DFT results

PBEsol+DMFT run on MnCo4Te6 (space group R-3), -1% biaxial strain in the (0001) plane (remark: not the ground state) finished: largest lasting moment of a d shell in the paramagnet = 2.992 μB, largest instantaneous moment of a d shell = 3.242 μB
PBEsol+DMFT run on Cr5Ir (space group P4/mmm), +3% biaxial strain in the (001) plane finished: largest lasting moment of a d shell in the paramagnet = 0.524 μB, largest instantaneous moment of a d shell = 2.068 μB, mass enhancement of the quasiparticles = 1.373
PBEsol+DMFT run on hexagonal Mo2GaC (space group P-6m2, no. 187) finished: largest lasting moment of a d shell in the paramagnet = 0.116 μB, largest instantaneous moment of a d shell = 1.752 μB, mass enhancement of the quasiparticles = 1.130
PBEsol+DMFT run on tetragonal Pd5AuP (space group P4/mmm, no. 123) finished: largest lasting moment of a d shell in the paramagnet = 0.032 μB, largest instantaneous moment of a d shell = 0.727 μB, mass enhancement of the quasiparticles = 1.042